First-principles data

ωB97M-V/SMD//B3LYP-D4 run on the second transition state in the aqueous cleavage of the Si-H bond of Si(SiH3)3-H (a cluster model of silicon) by water, 4 further explicit waters, in pure water, associative path; at this point: Si-H breaks and 2 H transfers finished: WBI of the Si–H bond to the leaving group = 0.49, IAO atomic charge at the Si centre = 0.35 e, net atomic charge of the leaving H from IAO population analysis = -0.32 e